Relaxed structures from a DFT study of Mn substituting for Al at the coincidence interface of RuAl(110) with Ta-terminated WC-type TaN(0001)

They can include metastable forms and reference structures, such as a clean host or a free molecule. Learned potentials proposed many of the starting structures, and made any amorphous part.

A periodic cell (Al71MnN60Ru72Ta80, net moment 2.3 μB), relaxed in r2SCAN with the first 64 atoms held:
284
Lattice="5.9655 8.4365 0 -11.931 8.4365 0 0.6049 -0.4314 24.0188" pbc="T T T"
Ru -0.198 3.877 0.05
Ru 2.674 3.873 0.046
Ru -9.371 7.977 0.029
Ru 2.785 8.096 0.05
Ru 5.657 8.091 0.046
Ru -6.388 12.195 0.029
Ru -3.021 3.96 0.136
Ru -6.536 7.944 0.085
Ru -0.039 8.178 0.136
Ru -3.553 12.163 0.085
Al -7.869 5.762 0.229
Al -4.887 9.981 0.229
Al 1.196 1.733 0.281
Al -4.742 5.963 0.293
Al 4.179 5.951 0.281
Al -1.648 6.105 0.28
Al -1.759 10.181 0.293
Al 1.334 10.323 0.28
Al -1.744 1.773 0.514
Al 1.239 5.992 0.514
Al -7.832 10.123 0.498
Al -4.849 14.341 0.498
N -7.121 5.087 20.329
N -4.138 9.305 20.329
N 0.288 2.91 20.411
N 2.993 4.179 20.408
N -2.124 4.574 20.388
N 0.577 5.854 20.417
N -4.454 6.329 20.361
N -9.497 6.762 20.38
N 3.271 7.128 20.411
N -1.829 7.568 20.38
N -6.803 8.029 20.374
N 5.976 8.397 20.408
N 0.858 8.792 20.388
N -9.223 9.69 20.395
N 3.56 10.072 20.417
N -1.472 10.547 20.361
N -6.514 10.981 20.38
N 1.154 11.786 20.38
N -3.82 12.247 20.374
N -6.24 13.908 20.395
Ta -5.48 4.962 21.841
Ta -7.744 6.663 21.811
Ta -5.074 7.925 21.828
Ta -2.498 9.18 21.841
Ta -4.761 10.881 21.811
Ta -2.091 12.143 21.828
Ta -0.699 1.495 21.908
Ta 2.005 2.802 21.868
Ta -3.192 3.158 21.86
Ta -0.463 4.375 21.855
Ta 2.284 5.713 21.908
Ta -2.798 6.119 21.855
Ta 4.987 7.02 21.868
Ta -0.21 7.376 21.86
Ta -10.173 8.265 21.854
Ta 2.52 8.593 21.855
Ta -7.499 9.578 21.879
Ta 0.185 10.337 21.855
Ta -7.19 12.484 21.854
Ta -4.517 13.796 21.879
Ru -2.602 7.623 24.012
Ru 0.381 11.841 24.012
Al -4.739 3.882 2.288
Ru -6.282 5.934 2.284
Ru -3.243 5.973 2.321
Al -10.755 8.018 2.336
Al -4.776 8.024 2.27
Al -1.757 8.1 2.288
Ru -6.264 10.117 2.335
Ru -3.297 10.152 2.277
Ru -0.26 10.192 2.32
Al -7.773 12.236 2.337
Al -1.793 12.243 2.269
Ru -3.28 14.338 2.337
Ru -0.247 1.739 2.406
Al -1.721 3.863 2.389
Al 1.209 3.878 2.356
Ru -0.289 5.99 2.386
Ru 2.738 5.956 2.412
Al -7.816 8.031 2.366
Al 1.262 8.081 2.39
Al 4.193 8.096 2.356
Ru -9.307 10.163 2.39
Ru 2.694 10.207 2.385
Al -4.834 12.249 2.361
Ru -6.326 14.38 2.392
Al -7.75 5.934 4.45
Al -4.771 5.944 4.434
Ru -6.252 8.044 4.419
Ru -3.271 8.05 4.411
Ru -9.262 8.051 4.443
Al -4.753 10.149 4.431
Al -1.787 10.16 4.433
Ru -6.276 12.256 4.438
Ru -3.268 12.258 4.41
Ru -0.29 12.27 4.412
Al -1.775 1.745 4.513
Al 1.178 1.738 4.524
Ru 2.688 3.835 4.464
Ru -3.271 3.851 4.452
Ru -0.29 3.861 4.479
Al -1.783 5.961 4.503
Al 1.208 5.962 4.513
Al 4.173 5.953 4.539
Ru -0.287 8.069 4.452
Ru 2.695 8.076 4.481
Ru 5.673 8.057 4.46
Al -7.753 10.15 4.46
Al 1.199 10.179 4.503
Al -4.769 14.368 4.463
Al -4.769 3.825 6.549
Al -7.754 8.05 6.498
Al -4.767 8.039 6.526
Al -1.787 8.045 6.549
Al -4.766 12.265 6.486
Al -1.79 12.259 6.528
Ru -0.293 1.749 6.62
Al -1.788 3.85 6.604
Al 1.194 3.853 6.565
Ru -6.267 5.931 6.559
Ru -3.286 5.935 6.587
Ru -0.289 5.96 6.625
Ru 2.682 5.965 6.625
Al -10.727 8.07 6.554
Al 1.192 8.07 6.603
Al 4.184 8.069 6.569
Ru -3.293 10.145 6.552
Ru -9.214 10.181 6.591
Ru -6.263 10.156 6.572
Ru -0.306 10.156 6.587
Ru 2.697 10.176 6.625
Al -7.741 12.289 6.55
Ru -6.236 14.391 6.584
Ru -3.277 14.376 6.569
Al -4.83 5.903 8.648
Ru -6.317 8.043 8.621
Ru -9.188 8.06 8.633
Al -1.861 10.136 8.645
Ru -6.21 12.262 8.62
Ru -3.346 12.261 8.625
Al 1.271 1.748 8.668
Ru -3.301 3.826 8.743
Ru -0.259 3.871 8.725
Ru 2.694 3.874 8.657
Al -7.765 5.902 8.675
Al -1.797 5.915 8.747
Al 4.248 5.966 8.663
Ru -3.285 8 8.671
Ru -0.326 8.053 8.743
Ru 2.719 8.088 8.725
Ru 5.68 8.09 8.672
Al -4.788 10.116 8.679
Al 1.184 10.134 8.748
Mn -7.728 10.184 8.667
Ru -0.303 12.22 8.669
Al -4.752 14.414 8.691
Al -1.761 1.772 8.762
Al 1.211 6.002 8.766
Al -4.843 8.005 10.514
Al -10.694 8.092 10.535
Al -1.867 12.229 10.511
Al -7.711 12.298 10.524
Al -1.764 3.858 10.742
Al -7.743 8.058 10.736
Al 1.215 8.079 10.743
Al -4.767 12.272 10.742
Al -4.891 3.648 10.786
Al 1.335 3.995 10.765
Al -1.909 7.867 10.788
Al 4.314 8.213 10.768
Ru -0.039 1.853 10.917
Ru -3.554 5.834 10.931
Ru 2.94 6.069 10.911
Ru -0.579 10.056 10.931
Ru -6.386 5.858 10.988
Ru -0.23 5.944 11.043
Ru -3.409 10.08 10.994
Ru -9.151 10.19 10.979
Ru -6.273 10.182 10.974
Ru 2.756 10.164 11.042
Ru -6.167 14.409 10.99
Ru -3.288 14.413 10.977
Ta -5.105 7.897 13.149
Ta -2.123 12.114 13.148
Ta -7.262 12.472 13.149
Ta -0.803 1.469 13.211
Ta 1.925 2.694 13.208
Ta -3.091 3.264 13.21
Ta -0.411 4.425 13.205
Ta -5.355 4.971 13.222
Ta 2.18 5.687 13.21
Ta -2.685 6.225 13.209
Ta -7.786 6.587 13.179
Ta 4.905 6.912 13.209
Ta -0.108 7.483 13.21
Ta -10.245 8.255 13.153
Ta 2.57 8.643 13.206
Ta -2.372 9.19 13.223
Ta -7.539 9.56 13.175
Ta 0.299 10.443 13.208
Ta -4.802 10.806 13.185
Ta -4.559 13.78 13.175
N -7.107 5.081 14.647
N -6.833 8.015 14.637
N -4.125 9.3 14.648
N -9.255 9.668 14.646
N -6.549 10.94 14.637
N -3.85 12.233 14.638
N -6.273 13.886 14.646
N -3.567 15.157 14.637
N 0.261 2.883 14.679
N -4.734 3.39 14.71
N 2.964 4.171 14.651
N -2.068 4.629 14.691
N 0.556 5.87 14.683
N -4.414 6.34 14.655
N 3.243 7.101 14.679
N -1.751 7.609 14.71
N 5.947 8.388 14.652
N 0.915 8.847 14.692
N 3.539 10.088 14.684
N -1.431 10.559 14.655
Ta -0.706 1.502 16.098
Ta 1.981 2.776 16.087
Ta -3.071 3.216 16.101
Ta -0.399 4.461 16.1
Ta -5.443 4.926 16.086
Ta 2.277 5.72 16.098
Ta -2.761 6.183 16.094
Ta -7.836 6.609 16.063
Ta 4.963 6.994 16.087
Ta -0.088 7.434 16.102
Ta -5.143 7.882 16.055
Ta -10.242 8.265 16.063
Ta 2.584 8.68 16.101
Ta -2.46 9.145 16.087
Ta -7.547 9.546 16.069
Ta 0.222 10.401 16.094
Ta -4.853 10.828 16.065
Ta -2.16 12.1 16.055
Ta -7.26 12.484 16.062
Ta -4.564 13.764 16.069
N 0.295 2.91 17.541
N 2.986 4.185 17.532
N -2.083 4.613 17.538
N -7.141 5.062 17.504
N 0.597 5.867 17.543
N -4.457 6.33 17.515
N -9.534 6.738 17.51
N 3.277 7.129 17.541
N -1.779 7.579 17.531
N -6.838 8.018 17.505
N 5.969 8.404 17.533
N 0.899 8.831 17.538
N -4.158 9.28 17.504
N -9.236 9.677 17.521
N 3.58 10.086 17.543
N -1.474 10.548 17.515
N -6.552 10.956 17.51
N 1.204 11.797 17.531
N -3.855 12.236 17.505
N -6.254 13.895 17.521
Ta -7.831 6.616 18.939
Ta -5.145 7.881 18.942
Ta -4.848 10.835 18.939
Ta -2.162 12.1 18.942
Ta -0.701 1.505 18.996
Ta 1.992 2.781 18.976
Ta -3.088 3.194 18.977
Ta -0.405 4.46 18.982
Ta -5.451 4.919 18.954
Ta 2.282 5.724 18.996
Ta -2.779 6.162 18.966
Ta 4.975 7 18.976
Ta -0.105 7.413 18.977
Ta -10.228 8.283 18.964
Ta 2.578 8.678 18.983
Ta -2.468 9.137 18.954
Ta -7.534 9.562 18.967
Ta 0.203 10.381 18.966
Ta -7.246 12.502 18.964
Ta -4.552 13.78 18.967

A periodic cell (Al71MnN60Ru72Ta80, net moment 3.2 μB), relaxed in r2SCAN with the first 64 atoms held:
284
Lattice="5.9655 8.4365 0 -11.931 8.4365 0 0.6049 -0.4314 24.0188" pbc="T T T"
Ru -0.198 3.877 0.05
Ru 2.674 3.873 0.046
Ru -9.371 7.977 0.029
Ru 2.785 8.096 0.05
Ru 5.657 8.091 0.046
Ru -6.388 12.195 0.029
Ru -3.021 3.96 0.136
Ru -6.536 7.944 0.085
Ru -0.039 8.178 0.136
Ru -3.553 12.163 0.085
Al -7.869 5.762 0.229
Al -4.887 9.981 0.229
Al 1.196 1.733 0.281
Al -4.742 5.963 0.293
Al 4.179 5.951 0.281
Al -1.648 6.105 0.28
Al -1.759 10.181 0.293
Al 1.334 10.323 0.28
Al -1.744 1.773 0.514
Al 1.239 5.992 0.514
Al -7.832 10.123 0.498
Al -4.849 14.341 0.498
N -7.121 5.087 20.329
N -4.138 9.305 20.329
N 0.288 2.91 20.411
N 2.993 4.179 20.408
N -2.124 4.574 20.388
N 0.577 5.854 20.417
N -4.454 6.329 20.361
N -9.497 6.762 20.38
N 3.271 7.128 20.411
N -1.829 7.568 20.38
N -6.803 8.029 20.374
N 5.976 8.397 20.408
N 0.858 8.792 20.388
N -9.223 9.69 20.395
N 3.56 10.072 20.417
N -1.472 10.547 20.361
N -6.514 10.981 20.38
N 1.154 11.786 20.38
N -3.82 12.247 20.374
N -6.24 13.908 20.395
Ta -5.48 4.962 21.841
Ta -7.744 6.663 21.811
Ta -5.074 7.925 21.828
Ta -2.498 9.18 21.841
Ta -4.761 10.881 21.811
Ta -2.091 12.143 21.828
Ta -0.699 1.495 21.908
Ta 2.005 2.802 21.868
Ta -3.192 3.158 21.86
Ta -0.463 4.375 21.855
Ta 2.284 5.713 21.908
Ta -2.798 6.119 21.855
Ta 4.987 7.02 21.868
Ta -0.21 7.376 21.86
Ta -10.173 8.265 21.854
Ta 2.52 8.593 21.855
Ta -7.499 9.578 21.879
Ta 0.185 10.337 21.855
Ta -7.19 12.484 21.854
Ta -4.517 13.796 21.879
Ru -2.602 7.623 24.012
Ru 0.381 11.841 24.012
Al -4.739 3.883 2.289
Ru -6.282 5.934 2.282
Ru -3.242 5.975 2.32
Al -10.757 8.019 2.334
Al -4.775 8.024 2.268
Al -1.756 8.101 2.29
Ru -6.263 10.118 2.336
Ru -3.299 10.152 2.282
Ru -0.26 10.193 2.32
Al -7.772 12.237 2.332
Al -1.793 12.242 2.268
Ru -3.281 14.337 2.336
Ru -0.245 1.741 2.411
Al -1.72 3.864 2.39
Al 1.21 3.88 2.357
Ru -0.288 5.991 2.386
Ru 2.739 5.958 2.411
Al -7.817 8.032 2.361
Al 1.263 8.082 2.391
Al 4.193 8.099 2.357
Ru -9.308 10.165 2.39
Ru 2.694 10.208 2.386
Al -4.834 12.25 2.362
Ru -6.326 14.383 2.391
Al -7.75 5.935 4.447
Al -4.767 5.945 4.432
Ru -9.263 8.047 4.435
Ru -6.252 8.04 4.409
Ru -3.272 8.054 4.412
Al -4.767 10.153 4.447
Al -1.785 10.163 4.433
Ru -6.28 12.265 4.436
Ru -3.269 12.258 4.41
Ru -0.29 12.273 4.41
Al -1.777 1.749 4.516
Al 1.191 1.744 4.538
Ru 2.694 3.846 4.458
Ru -3.269 3.855 4.452
Ru -0.288 3.863 4.481
Al -1.782 5.964 4.506
Al 1.207 5.967 4.515
Al 4.174 5.963 4.54
Ru -0.286 8.071 4.455
Ru 2.694 8.082 4.482
Ru 5.675 8.067 4.461
Al -7.753 10.152 4.462
Al 1.2 10.183 4.504
Al -4.771 14.37 4.462
Al -4.77 3.829 6.545
Al -7.751 8.048 6.484
Al -4.769 8.043 6.525
Al -4.769 12.267 6.489
Al -1.786 12.262 6.528
Ru -0.297 1.76 6.627
Al -1.79 3.855 6.601
Al 1.204 3.857 6.564
Ru -6.266 5.931 6.552
Ru -3.285 5.937 6.593
Ru -0.288 5.957 6.634
Ru 2.684 5.973 6.624
Al -1.784 8.047 6.551
Al -10.726 8.074 6.553
Al 1.194 8.074 6.605
Al 4.183 8.076 6.569
Ru -3.284 10.149 6.553
Ru -9.22 10.179 6.583
Ru -6.26 10.158 6.563
Ru -0.303 10.159 6.59
Ru 2.695 10.186 6.631
Al -7.744 12.292 6.556
Ru -6.237 14.398 6.583
Ru -3.276 14.375 6.563
Al -4.838 5.924 8.644
Ru -6.323 8.05 8.618
Ru -9.185 8.056 8.626
Al -1.855 10.143 8.646
Ru -6.208 12.275 8.631
Ru -3.334 12.266 8.623
Al 1.263 1.753 8.663
Ru -0.285 3.881 8.745
Ru 2.683 3.88 8.674
Al -7.761 5.904 8.673
Al 4.248 5.97 8.664
Ru -3.284 8.015 8.668
Ru -0.319 8.055 8.747
Ru 2.719 8.092 8.728
Ru 5.681 8.095 8.671
Al -4.782 10.128 8.672
Al 1.184 10.14 8.748
Al -7.733 10.206 8.688
Ru -0.289 12.227 8.671
Al -4.746 14.418 8.687
Al -1.759 1.776 8.768
Ru -3.287 3.833 8.758
Al -1.804 5.929 8.76
Al 1.223 6 8.764
Al -4.853 8.029 10.508
Al -10.68 8.092 10.527
Al -1.858 12.235 10.512
Al -7.71 12.322 10.531
Al -7.742 8.06 10.742
Al 1.221 8.093 10.745
Al -4.759 12.278 10.742
Al -4.874 3.652 10.792
Mn -1.766 3.883 10.821
Al 1.321 4.004 10.78
Al -1.912 7.877 10.786
Al 4.323 8.214 10.768
Ru -0.045 1.856 10.908
Ru -3.564 5.855 10.92
Ru 2.945 6.079 10.914
Ru -0.577 10.063 10.929
Ru -6.38 5.865 10.988
Ru -0.22 5.969 11.035
Ru -3.403 10.085 10.989
Ru -9.15 10.202 10.989
Ru -6.271 10.201 10.979
Ru 2.763 10.165 11.03
Ru -6.158 14.419 10.991
Ru -3.281 14.413 10.978
Ta -5.107 7.894 13.146
Ta -10.246 8.253 13.15
Ta -2.127 12.111 13.149
Ta -0.805 1.469 13.202
Ta 1.927 2.693 13.21
Ta -3.096 3.263 13.216
Ta -0.411 4.414 13.212
Ta -5.361 4.971 13.223
Ta 2.179 5.687 13.208
Ta -2.677 6.217 13.197
Ta -7.786 6.586 13.181
Ta 4.906 6.912 13.21
Ta -0.106 7.475 13.207
Ta 2.57 8.644 13.204
Ta -2.374 9.189 13.222
Ta -7.541 9.561 13.177
Ta 0.301 10.441 13.206
Ta -4.804 10.806 13.181
Ta -7.262 12.472 13.152
Ta -4.559 13.779 13.177
N -7.109 5.079 14.648
N -6.833 8.013 14.637
N -4.125 9.297 14.646
N -9.255 9.667 14.647
N -6.549 10.938 14.638
N -3.851 12.231 14.638
N -6.273 13.885 14.648
N -3.567 15.157 14.637
N 0.261 2.88 14.679
N -4.738 3.389 14.712
N 2.965 4.168 14.652
N -2.069 4.622 14.689
N 0.558 5.869 14.684
N -4.415 6.337 14.65
N 3.245 7.099 14.679
N -1.754 7.604 14.707
N 5.946 8.385 14.651
N 0.914 8.845 14.691
N 3.539 10.086 14.683
N -1.433 10.556 14.655
Ta -0.706 1.5 16.096
Ta 1.98 2.774 16.088
Ta -3.072 3.214 16.102
Ta -0.399 4.46 16.101
Ta -5.443 4.925 16.087
Ta 2.277 5.719 16.098
Ta -2.762 6.18 16.091
Ta -7.836 6.608 16.064
Ta 4.963 6.993 16.087
Ta -0.089 7.433 16.1
Ta -5.143 7.88 16.053
Ta -10.243 8.264 16.062
Ta 2.583 8.678 16.1
Ta -2.461 9.142 16.085
Ta -7.547 9.545 16.069
Ta 0.221 10.399 16.093
Ta -4.853 10.826 16.064
Ta -2.161 12.098 16.055
Ta -7.26 12.483 16.063
Ta -4.564 13.763 16.069
N 0.294 2.909 17.541
N 2.986 4.185 17.533
N -2.084 4.612 17.537
N -7.141 5.061 17.504
N 0.597 5.867 17.543
N -4.456 6.329 17.514
N 3.277 7.128 17.541
N -1.78 7.577 17.53
N -6.838 8.017 17.505
N 5.968 8.403 17.532
N 0.899 8.83 17.537
N -4.158 9.279 17.503
N -9.237 9.676 17.521
N 3.58 10.084 17.543
N -1.474 10.546 17.514
N -6.552 10.955 17.51
N 1.203 11.796 17.532
N -3.855 12.235 17.505
N -6.254 13.894 17.521
N -3.569 15.174 17.51
Ta -7.831 6.616 18.939
Ta -5.145 7.881 18.942
Ta -4.848 10.834 18.939
Ta -2.162 12.099 18.942
Ta -0.701 1.505 18.996
Ta 1.992 2.781 18.976
Ta -3.088 3.194 18.977
Ta -0.405 4.459 18.982
Ta -5.451 4.919 18.953
Ta 2.282 5.723 18.996
Ta -2.78 6.162 18.965
Ta 4.975 6.999 18.976
Ta -0.106 7.412 18.977
Ta -10.228 8.283 18.964
Ta 2.577 8.677 18.982
Ta -2.469 9.137 18.953
Ta -7.534 9.562 18.967
Ta 0.203 10.38 18.966
Ta -7.246 12.501 18.964
Ta -4.552 13.78 18.968

A periodic cell (Al71MnN60Ru72Ta80, net moment 3 μB), relaxed in r2SCAN with the first 64 atoms held:
284
Lattice="5.9655 8.4365 0 -11.931 8.4365 0 0.6049 -0.4314 24.0188" pbc="T T T"
Ru -0.198 3.877 0.05
Ru 2.674 3.873 0.046
Ru -9.371 7.977 0.029
Ru 2.785 8.096 0.05
Ru 5.657 8.091 0.046
Ru -6.388 12.195 0.029
Ru -3.021 3.96 0.136
Ru -6.536 7.944 0.085
Ru -0.039 8.178 0.136
Ru -3.553 12.163 0.085
Al -7.869 5.762 0.229
Al -4.887 9.981 0.229
Al 1.196 1.733 0.281
Al -4.742 5.963 0.293
Al 4.179 5.951 0.281
Al -1.648 6.105 0.28
Al -1.759 10.181 0.293
Al 1.334 10.323 0.28
Al -1.744 1.773 0.514
Al 1.239 5.992 0.514
Al -7.832 10.123 0.498
Al -4.849 14.341 0.498
N -7.121 5.087 20.329
N -4.138 9.305 20.329
N 0.288 2.91 20.411
N 2.993 4.179 20.408
N -2.124 4.574 20.388
N 0.577 5.854 20.417
N -4.454 6.329 20.361
N -9.497 6.762 20.38
N 3.271 7.128 20.411
N -1.829 7.568 20.38
N -6.803 8.029 20.374
N 5.976 8.397 20.408
N 0.858 8.792 20.388
N -9.223 9.69 20.395
N 3.56 10.072 20.417
N -1.472 10.547 20.361
N -6.514 10.981 20.38
N 1.154 11.786 20.38
N -3.82 12.247 20.374
N -6.24 13.908 20.395
Ta -5.48 4.962 21.841
Ta -7.744 6.663 21.811
Ta -5.074 7.925 21.828
Ta -2.498 9.18 21.841
Ta -4.761 10.881 21.811
Ta -2.091 12.143 21.828
Ta -0.699 1.495 21.908
Ta 2.005 2.802 21.868
Ta -3.192 3.158 21.86
Ta -0.463 4.375 21.855
Ta 2.284 5.713 21.908
Ta -2.798 6.119 21.855
Ta 4.987 7.02 21.868
Ta -0.21 7.376 21.86
Ta -10.173 8.265 21.854
Ta 2.52 8.593 21.855
Ta -7.499 9.578 21.879
Ta 0.185 10.337 21.855
Ta -7.19 12.484 21.854
Ta -4.517 13.796 21.879
Ru -2.602 7.623 24.012
Ru 0.381 11.841 24.012
Al -4.738 3.883 2.29
Ru -6.28 5.934 2.283
Ru -3.241 5.975 2.32
Al -10.755 8.019 2.332
Al -4.774 8.025 2.267
Al -1.754 8.102 2.286
Ru -6.262 10.119 2.336
Ru -3.298 10.153 2.283
Ru -0.257 10.194 2.32
Al -7.771 12.237 2.334
Al -1.79 12.243 2.27
Ru -3.279 14.337 2.337
Ru -0.242 1.741 2.41
Al -1.718 3.865 2.39
Al 1.212 3.881 2.356
Ru -0.286 5.991 2.386
Ru 2.741 5.959 2.411
Al -7.816 8.032 2.36
Al 1.267 8.083 2.387
Al 4.196 8.099 2.357
Ru -9.307 10.165 2.391
Ru 2.697 10.21 2.386
Al -4.832 12.25 2.363
Ru -6.323 14.383 2.392
Al -4.764 5.948 4.437
Ru -9.261 8.048 4.433
Ru -6.25 8.041 4.407
Ru -3.266 8.057 4.407
Ru -0.28 8.074 4.447
Al -1.78 10.166 4.433
Ru -6.276 12.264 4.439
Ru -3.266 12.257 4.412
Ru -0.286 12.278 4.414
Al -1.772 1.749 4.513
Al 1.195 1.743 4.539
Ru 2.696 3.846 4.46
Ru -3.265 3.858 4.453
Ru -0.284 3.863 4.48
Al -7.746 5.935 4.451
Al -1.779 5.966 4.504
Al 1.21 5.967 4.513
Al 4.178 5.96 4.539
Ru 2.699 8.081 4.481
Ru 5.679 8.064 4.461
Al -7.748 10.152 4.464
Al -4.765 10.153 4.45
Al 1.204 10.186 4.502
Al -4.765 14.369 4.464
Al -4.762 3.833 6.548
Al -4.764 8.046 6.509
Al -7.751 8.05 6.479
Al -1.772 8.051 6.534
Al -4.763 12.268 6.49
Al -1.782 12.265 6.526
Ru -0.292 1.754 6.621
Al -1.785 3.857 6.602
Al 1.206 3.857 6.567
Ru -6.261 5.943 6.565
Ru -3.279 5.95 6.598
Ru -0.283 5.963 6.627
Ru 2.689 5.973 6.621
Al -10.714 8.075 6.557
Al 1.196 8.074 6.604
Al 4.188 8.076 6.57
Ru -6.254 10.15 6.575
Ru -3.28 10.146 6.557
Ru -9.213 10.181 6.584
Ru -0.297 10.163 6.588
Ru 2.699 10.181 6.625
Al -7.734 12.291 6.554
Ru -6.23 14.399 6.584
Ru -3.269 14.377 6.566
Ru -9.159 8.06 8.637
Ru -6.281 8.051 8.643
Al -1.852 10.146 8.643
Ru -6.199 12.283 8.633
Ru -3.327 12.276 8.622
Al 1.276 1.752 8.665
Ru -3.298 3.826 8.74
Ru -0.258 3.871 8.723
Ru 2.7 3.883 8.669
Al -7.752 5.908 8.678
Al -4.827 5.908 8.66
Al -1.793 5.916 8.749
Al 4.253 5.976 8.664
Ru -3.289 8.011 8.667
Ru -0.332 8.053 8.742
Ru 2.72 8.091 8.726
Ru 5.689 8.099 8.671
Al -4.771 10.143 8.682
Al 1.187 10.134 8.747
Al -7.721 10.209 8.691
Ru -0.291 12.225 8.669
Al -4.737 14.428 8.689
Al -1.756 1.774 8.762
Al 1.221 5.999 8.762
Al -10.676 8.104 10.529
Al -1.852 12.241 10.512
Al -7.702 12.329 10.53
Mn -4.826 8.013 10.557
Al -1.757 3.855 10.739
Al 1.214 8.081 10.743
Al -4.747 12.289 10.742
Al -4.888 3.643 10.787
Al 1.34 4 10.768
Al -1.912 7.864 10.797
Al -7.721 8.064 10.762
Al 4.324 8.218 10.768
Ru -0.033 1.856 10.914
Ru -3.552 5.82 10.932
Ru 2.944 6.081 10.915
Ru -0.572 10.058 10.924
Ru -6.362 5.87 10.999
Ru -0.222 5.945 11.04
Ru -3.392 10.1 10.966
Ru -9.135 10.207 10.99
Ru -6.253 10.207 10.984
Ru 2.759 10.165 11.042
Ru -6.154 14.425 10.991
Ru -3.274 14.422 10.977
Ta -5.122 7.884 13.142
Ta -2.136 12.111 13.149
Ta -0.805 1.468 13.209
Ta 1.919 2.695 13.209
Ta -3.093 3.261 13.208
Ta -0.414 4.426 13.204
Ta -5.365 4.957 13.226
Ta 2.177 5.686 13.21
Ta -2.694 6.227 13.209
Ta -7.795 6.582 13.185
Ta 4.902 6.912 13.21
Ta -0.113 7.483 13.21
Ta -10.25 8.256 13.152
Ta 2.568 8.64 13.205
Ta -2.388 9.185 13.217
Ta -7.547 9.566 13.178
Ta 0.292 10.436 13.206
Ta -4.805 10.811 13.178
Ta -7.266 12.473 13.152
Ta -4.561 13.779 13.178
N -6.838 8.012 14.636
N -4.135 9.294 14.642
N -9.257 9.669 14.648
N -6.551 10.939 14.637
N -3.854 12.232 14.64
N -6.274 13.887 14.649
N -3.569 15.158 14.639
N 0.258 2.882 14.679
N -4.737 3.385 14.709
N 2.961 4.17 14.652
N -2.071 4.628 14.689
N -7.113 5.077 14.65
N 0.553 5.869 14.682
N -4.423 6.337 14.652
N 3.241 7.1 14.68
N -1.756 7.608 14.709
N 5.944 8.388 14.652
N 0.911 8.844 14.692
N 3.537 10.086 14.683
N -1.437 10.555 14.651
Ta -0.708 1.501 16.098
Ta 1.978 2.775 16.087
Ta -3.073 3.215 16.101
Ta -0.402 4.461 16.099
Ta -5.446 4.923 16.087
Ta 2.274 5.72 16.098
Ta -2.764 6.181 16.092
Ta -7.838 6.608 16.065
Ta 4.961 6.993 16.088
Ta -0.091 7.433 16.101
Ta -5.147 7.88 16.053
Ta -10.245 8.265 16.063
Ta 2.581 8.679 16.1
Ta -2.464 9.143 16.083
Ta -7.549 9.546 16.069
Ta 0.219 10.399 16.093
Ta -4.856 10.826 16.063
Ta -2.164 12.097 16.055
Ta -7.262 12.484 16.063
Ta -4.567 13.764 16.07
N 0.293 2.91 17.541
N 2.984 4.185 17.533
N -2.085 4.612 17.537
N -7.143 5.06 17.504
N 0.595 5.867 17.543
N -4.459 6.328 17.514
N 3.275 7.128 17.541
N -1.781 7.578 17.53
N -6.84 8.017 17.505
N 5.967 8.404 17.533
N 0.897 8.83 17.537
N -4.161 9.279 17.502
N -9.238 9.677 17.521
N 3.578 10.085 17.543
N -1.476 10.546 17.514
N -6.553 10.956 17.51
N 1.202 11.796 17.531
N -3.857 12.235 17.505
N -6.256 13.895 17.521
N -3.571 15.174 17.511
Ta -7.832 6.616 18.94
Ta -5.146 7.881 18.942
Ta -4.849 10.834 18.939
Ta -2.163 12.099 18.942
Ta -0.702 1.505 18.996
Ta 1.991 2.781 18.976
Ta -3.089 3.194 18.977
Ta -0.406 4.459 18.982
Ta -5.452 4.918 18.954
Ta 2.281 5.724 18.996
Ta -2.781 6.162 18.966
Ta 4.974 6.999 18.976
Ta -0.107 7.412 18.977
Ta -10.229 8.283 18.964
Ta 2.577 8.677 18.982
Ta -2.47 9.137 18.953
Ta -7.535 9.562 18.968
Ta 0.202 10.38 18.966
Ta -7.247 12.501 18.964
Ta -4.553 13.78 18.968
